First-principles data

## CoCp2 adsorbed on Co/Si-terminated CoSi(100) precovered with 1.9 (Cp) per nm², 1.56 nm² cell
rev-vdW-DF2 results
sum of net atomic Bader charges over the adsorbate: 0.22 e
work function shift upon adsorption: -0.80 eV
highest harmonic wavenumber of the adsorbate: 3154 cm⁻¹

## amorphous multicomponent oxide with In, Ga and Zn cations in a mole ratio of 1:1:2, In atom (neighbours O at 2.04, 2.09, 2.12, 2.16 and 2.17 Å; nearest metal Zn at 3.00 Å; 3.94 Å from the defect) at an O vacancy holding one H (charge 0; as H on metal; the missing O was bonded to 3 In and 1 Zn; nearest metals Zn at 1.9 Å, In at 2.0 Å, In at 2.3 Å, In at 2.6 Å and Zn at 3.7 Å)
HSE06 on r2SCAN geometries results
remark: not checked against measurements; a learned potential made the glass; it may ionize in a larger cell; this method's Ga and In couplings were 30 to 70% too small in two measured radicals; the isotropic part lacks core polarization; this form is never the stable one in HSE06
¹¹⁵In hyperfine tensor average (A_xx + A_yy + A_zz)/3: 164 MHz
¹¹⁵In hyperfine coupling tensor principal component (smallest in magnitude): 158 MHz
¹¹⁵In A-tensor principal value (middle by absolute value): 158 MHz
largest-magnitude principal value of the ¹¹⁵In hyperfine tensor: 174 MHz

## aqueous speciation reaction [ReO3(OH)(H2O)] + C2H4O2 = [ReO3(C2H4O2)(OH)] + H2O, ligand, in any protonation state: acetate
PBE0-D3(BJ)/SMD//B3LYP-D4 with no outer waters results
remark: not checked against measurements, and ωB97M-V/SMD's mean absolute error on binding constants is 9.3 log units
log K value for the reaction at 25 °C: -1.8

## aqueous conversion of [Cd(C2O4)2(H2O)2]²⁻ (distorted octahedral, singlet, ligand bound by 4 carboxyl O) to [Cd(C2O4)2(H2O)3]²⁻ (octahedral, singlet, ligand bound by 3 carboxyl O), balanced by liquid water; ligand, in any protonation state: oxalate
PBE0-D3(BJ)/SMD//B3LYP-D4 with no outer waters results
remark: not checked against measurements
ΔG°(25 °C): 23.9 kJ mol⁻¹

## GaN (P63mc) at a doping level of 2.7×10²¹ cm⁻³ (6.25% substitution of Ga by Zr), periodic array of neutral dopants, at the undoped r2SCAN lattice
r2SCAN results
remark: not checked against measurements; dopant states pin the Fermi level, so the carrier count is an estimate
SOC-induced change in E_F − E_CBM (undoped host, rigid-band approximation, same electron concentration): 0.001 eV

## H-terminated Si(100)-(2×1) (one H per dimer atom), band of the bend of CH bonded to two C (mixed with the C-O stretch of O bonded to C and Ir; the higher in wavenumber of 2 such; 2 modes per cell) at the reacting site after the step Si-H* + Ir(acac)3 → Si-Ir(acac)2* + Hacac, 1.2 nm² cell
PBEsol results
remark: the product may have lower forms
intensity-weighted average harmonic wavenumber: 1169 cm⁻¹

## glassy SnO2, one Ne atom, at one cell's bottleneck, in a ring of 5 Sn and 5 O atoms, centred 1.67 Å from the nearest atom of the undisturbed glass, closest contact Ne to O 2.22 Å
r2SCAN+rVV10 results
remark: a learned potential made the glass
length of the activated jump: 3.1 Å
largest shift in position of a glass atom from before to after the hop: 0.7 Å
energy barrier for that single jump from its higher-energy side at coarser settings: 0.37 eV
saddle-point energy of that single hop relative to its lower-energy endpoint (lower-precision settings): 0.93 eV

## InGaZnO4 (R3m) with Nb on 4% of the Ga sites (4.9×10²⁰ cm⁻³), crystal with Ga and Zn in separate layers, periodic array of neutral dopants, at the undoped r2SCAN lattice, site symmetry m, no spin-orbit coupling
r2SCAN results
remark: not checked against measurements
change in VBM energy due to doping, with the host atom cores as reference: -0.010 eV
VBM spectral weight: 91 %
proportion of the VBM wavefunction residing on Nb: 0.1 %
conduction-band shift ΔE_c relative to the undoped crystal, aligned at the host cores: -0.005 eV
remaining spectral weight at the bottom of the conduction band: 99 %
Nb contribution to the conduction band minimum: 0.3 %

## 4H-carborundum (space group P63mc), pair made of a Be substitutional on Si and a vanadium substitutional on Si, 4H polytype, charge 0, spin 1/2, on the hexagonal site of Si and the quasi-cubic site of Si, about C1 symmetry, nucleus: V with 4 C at 1.85 to 1.97 Å, part of the defect, 4.45 Å from the atom with the most spin
HSE06 results
remark: transition-metal guests' couplings missed their lab check
weakest principal component of the vanadium-51 hyperfine coupling: -0.91 MHz
middle ⁵¹V HFC tensor eigenvalue (sorted by absolute value): -2.87 MHz
⁵¹V principal hyperfine parameter A_ii of greatest magnitude: 3.21 MHz
⁵¹V isotropic HFCC (core polarisation only): -2.40 MHz

## an O vacancy in amorphous Ga-Zn oxide (Ga:Zn = 1:5), 150-atom sample no. 7
r2SCAN + transition-state theory results
remark: a learned potential made the glass; not checked against measurements; corrected for the glass's own relaxation
activation energy of the defect diffusion coefficient, charge +2, 100–400 °C: 1.49 eV
log10 D_0 (cm²/s), q = +2, 100–400 °C: -1.2

## α-In2Se3-structured bilayer In2S3 with cation coordination 6-4-4-6 and site sequence AcBbA BcCaB from bottom to top, at +4% biaxial strain, sites lettered from the bottom, anions in capitals
LDA results
remark: not checked against measurements
VBM energy with the top-side vacuum level set to zero: -7.187 eV
conduction band edge with respect to the vacuum level above the slab: -6.508 eV

## wurtzite AlN (space group P63mc), interstitial N, net spin 1 μB at charge +2 and 2 μB at charge +1
DD-r2SCAN results
remark: such barriers missed their lab check, and real ones can be far lower
classical thermal barrier for hole capture from the 1D configuration-coordinate model, starting charge state +1: 0.02 eV
Marcus-theory energy barrier to hole capture, initial charge +1: 0.06 eV

## O vacancy defect near the interface of an amorphous SiO2 film with a β-Ga2O3(010) substrate, 5.8 Å into the amorphous SiO2 from interface 1, at a site bonded to 2 Si
HSE06 results
remark: one site in one model; shallow levels aren't counted; includes a wider rearrangement of the stack
favoured charge state q at E_F = E_VBM of β-Ga2O3: 2 e
stable charge state q for E_F at conduction-band minimum of β-Ga2O3: 0.00 e

## clean α-Al2O3(0001) slab, Cl atom (bonded to P; one of 3 alike) of intact adsorbed PCl3, coverage 0.73 per nm²
PBEsol ΔSCF on r2SCAN+rVV10 geometries results
remark: not checked against measurements; at best metastable, as a reacted form is lower; less sure, as electrons probably drifted into a level that the hole pulls down
Cl 2p3/2 BE shift (reference: Cl attached to P in PCl3 vapor): -0.21 eV

## the reaction CH3Br* → CH3* + Br* on Si-terminated Mo5Si3(110)
rev-vdW-DF2 results
remark: not checked against measurements
reaction energy relative to isolated adsorbed species, without coadsorbate interactions: -1.84 eV

## rhombohedral LaAlO3 (space group R-3c), Mg on Al's site next to a vacancy of O, in its lowest form at each charge
DD-r2SCAN results
remark: rough, as the host's stress is far from linear; the supercell may bias an open shell's anisotropy; not checked against measurements
formation energy sensitivity to equibiaxial tensile strain in the (001) plane for the defect with charge 0, ∂E_form/∂ε: -99 meV/%
dE_f/dε for uniaxial stress ∥ [100] (ε > 0 in tension, q = 0, min. over orientations): -62 meV/%
highest slope of formation energy vs. tensile strain among defect orientations, uniaxial stress along [100], charge 0: -2 meV/%

## Ag (space group Fm-3m), Sn on Ag's site at the 1/2⟨110⟩ edge dislocation, Burgers vector 1/2⟨110⟩, line along ⟨112⟩, glide plane (111), one defect per 9.9 Å of line
PBEsol results
Sn nearest-neighbour distance in bulk: 2.90 Å
Löwdin atomic charge on Sn (bulk): -0.98 e

## ZrC (zirconium(IV) carbide) (space group Fm-3m), Pt solute, rich limits set by the pure elements or spontaneous vacancies, ignoring other compounds
RPBE on r2SCAN geometries results
remark: not checked against measurements
equilibrium interstitial diffusion activation energy Q in the Zr-rich limit, measured from its lowest-energy site: 5.78 eV
equilibrium interstitial diffusion activation energy Q in the C-rich limit, measured from its lowest-energy site: 5.10 eV

## reaction SiOCH(CH3)2* → CH3CH(CH3)O* + Si* on Si/Ti-terminated C54-TiSi2(131) (axes a < b < c)
r2SCAN+rVV10//rev-vdW-DF2 results
remark: not checked against measurements
reaction energy relative to isolated adsorbed species, without coadsorbate interactions: -0.44 eV

## clean Ru(0001), C atom (bonded to 3 H and C, and to Ru of the surface) of intact adsorbed Ru(acac)3, coverage 0.63 per nm²
r2SCAN+rVV10 results
remark: partly dissociated, with a bond stretched by over 18%
smallest bond length d(C–H): 1.09 Å
C-H bond length (max): 1.20 Å
internuclear distance of the carbon-carbon bond: 1.49 Å
bond length between adsorbate C and surface Ru: 2.43 Å
height relative to the topmost heavy atom of the surface before adsorption: 2.5 Å

## La_Mo point defect in suspended monolayer 2H-MoTe2
HSE06 results
remark: the spin is unsure; may be a broken-symmetry spin state; such sites, shapes and spins missed their lab check
net spin magnetic moment (q = +1): 0.0 μB
net spin magnetic moment (q = 0): 1 μB
net spin magnetic moment (q = -1): 0.0 μB

## the gas-phase reaction SiH3(OAc) → SiH3 + OAc
a collision-limit estimate on CCSD(T)//PBE0-D3(BJ) results
remark: not checked against measurements; the program warned about an electronic state
log10 of an upper bound on the high-pressure rate constant in s⁻¹ at 200 °C: -34.1
log10 of an upper bound on the high-pressure rate constant in s⁻¹ at 300 °C: -25.0
log10 of an upper bound on the high-pressure rate constant in s⁻¹ at 400 °C: -18.5

## SiH3CH3 adsorbed on the Si-terminated TaSi2(10-12) surface pre-covered by 15.7 F nm⁻², 1.53 nm² cell
rev-vdW-DF2 results
remark: the surface itself rearranges; the layer rearranges into a lower form than its reference; the layer has a lower arrangement that the search missed; the search may have missed a lower arrangement of the layer; may include a further rebuilding of the surface
sum of net atomic Bader charges over the adsorbate: 0.19 e
work function shift upon adsorption: -0.46 eV
highest harmonic wavenumber of the adsorbate: 3078 cm⁻¹

## clean (0001) surface of β-Si3N4, C atom (in C6H18N3Ti; bonded to 3 H and N; one of 6 alike) of reacted Ti(NMe2)4 (split into C6H18N3Ti (on N and Si) and C2H6N (on Si)), coverage 0.67 per nm²
PBEsol ΔSCF on r2SCAN+rVV10 geometries results
remark: its lab check passed, but had no case like this; the surface is metastable, as it has a lower form; other products may be lower
E_B(C 1s) (adsorbate-free surface E_vac = 0, calibrated to one experimental line): 291.07 eV

## clean W(110), reaction ZnEt* → Zn* + Et* (further dissociation; following ZnEt2 → ZnEt* + Et*; the grafted Zn is bonded to three W of the surface), 1.13 nm² cell
r2SCAN+rVV10 results
remark: not checked against measurements; the saddle may be that of another motion
activation barrier: 0.28 eV
energy barrier of the reverse step: 0.30 eV

## ZrSiO4 (zirconium(IV) silicate) (space group I41/amd), H-H pair (H_i–H_i), charge -1, spin 1/2, about C1 symmetry, nucleus: O with 1 Si at 1.61 Å and 2 Zr at 2.18 to 2.19 Å, 2.19 Å from the atom with the most spin
HSE06 results
remark: this charge is never the stable one
¹⁷O isotropic hyperfine coupling constant: 4.60 MHz
A_dip(¹⁷O) (A∥ = A_iso + 2A_dip): -1.55 MHz
e²qQ/h for ¹⁷O: -2.80 MHz
quadrupole asymmetry parameter: 0.89
Voronoi spin population of the atom: 0.031 electrons
site-projected net spin of s character (PAW sphere): -0.001 electrons

## dissociation of adsorbed HCOOH into adsorbed CHOH and O on CH2CHCHCH2-precovered Mo(110) (1.8 CH2CHCHCH2 per nm²), 1.12 nm² cell
harmonic transition-state theory on optB88-vdW//rev-vdW-DF2 results
remark: the same calculation in rev-vdW-DF2 missed its lab check on clean surfaces' barriers; the layer has a lower arrangement that the search missed; the barrier may be too high, as the path starts above the reactants' lowest state
log10 k_f(200 °C) in s⁻¹: 9.1
log10 k_f(300 °C) in s⁻¹: 9.9
log10 k_f(400 °C) in s⁻¹: 10.4
log10 k_b (s⁻¹ per site, unit coverages) at 300 °C: -1.5

## monoclinic gallium sesquioxide, Cl-Zn pair (Cl_O–Zn_Ga), in its lowest form at each charge
HSE06 results
remark: the supercell may bias an open shell's anisotropy; a charge isn't stable at this strain; not checked against measurements
change in defect formation energy at -2% biaxial strain in the (001) plane for charge state +1, with the Fermi level at the VBM: 460 meV

## pre-reaction complex of the gas-phase ligand exchange ZrF4 + SiH(CH3)3 → ZrHF3 + SiF(CH3)3, singlet
r2SCAN-D4//ωB97X-D3(BJ) results
remark: not checked against measurements
enthalpy relative to the separated reactants at 298 K: -30.6 kJ mol⁻¹

## monoclinic zirconium(IV) oxide (space group P21/c), N substitutional on O, on the O site with 3 Zr neighbours at a mean 2.09 Å, net spin 0 μB at charge +1 and 1 μB at charge 0
HISS results
remark: one charge is never the lowest (negative U); a lower electronic state was found; one vibration describes it poorly; from an extrapolated curve; such values missed their lab check
S_HR in charge state 0, from the geometry of charge state +1: 110

## alpha-quartz silicon(IV) oxide (space group P3221), Ga-H pair (Ga_Si–H_i), in its lowest form at each charge
HSE06 results
remark: the pair may not be bound; not checked against measurements
lowest principal value of the elastic dipole tensor for q = -2, E_F = E_VBM (positive = expansive): 1.6 eV
middle eigenvalue of the elastic dipole tensor, charge state -2, E_F at the valence band maximum (positive for lattice expansion): 4.3 eV
P_1 in the -2 charge state for E_F = E_v (elastic dipole principal values ordered P_1 ≥ P_2 ≥ P_3, positive for dilatation of the crystal): 7.1 eV

## clean (010) face of orthorhombic NiSi (Pnma, shortest axis b), Zn atom (bonded to 2 C, and to 2 Ni and Si of the surface) of intact adsorbed ZnEt2, coverage 0.44 per nm²
PBEsol ΔSCF on r2SCAN+rVV10 geometries results
remark: its lab check passed, but had no case like this; the thin slab distorts; the surface is metastable, as it has a lower form; its calibration, in a metal, may not carry over; at best metastable, as a reacted form is lower
BE(Zn 2p3/2) relative to the Fermi edge with single-line experimental calibration: 1021.40 eV